WRuCoSi3 (Pmm2) by PET-OMat-S (machine-learned potential) => isotropic shear modulus μ (Hill approximation) 61.72 GPa, E_VRH 166.5 GPa, νH 0.349, aggregate compressional wave velocity VP 5.774 km s⁻¹, vt (polycrystal) 2.780 km s⁻¹, Debye temperature from elastic wave velocities 378.7 K